1. wurtzite GaN, Be–Mg complex (Be<sub>Ga</sub>–Mg<sub>Ga</sub>), charge -1, spin 1/2, about C1 symmetry, nucleus: N with 1 Be at 1.83 Å and 3 Ga at 1.94 to 1.96 Å, 2.79 Å from the atom with the most spin: hybrid DFT (HSE06) isotropic part of the nitrogen-14 hyperfine tensor 13.6 MHz, ¹⁴N anisotropic hyperfine constant b (A∥ = a + 2b) 5.52 MHz, Voronoi atomic spin population ρ 0.105 electrons, atomic s spin population ρ<sub>s</sub> (PAW sphere) 0.006 electrons, site-projected net spin of p character (PAW sphere) 0.076 electrons